Y3AlN4 (space group Pm-3m) by HSE06 => hole mass (harmonic mean over directions) 0.257 m_e
NaTaOCl4 (space group C2/m), 2D sheet, 2-layer by optB88-vdW (remark: doubtful: the cells may differ in a second way, such as a distortion that only some of them made, so their differences needn't come from the stated change) => hole mass (harmonic mean over directions) 2.844 m_e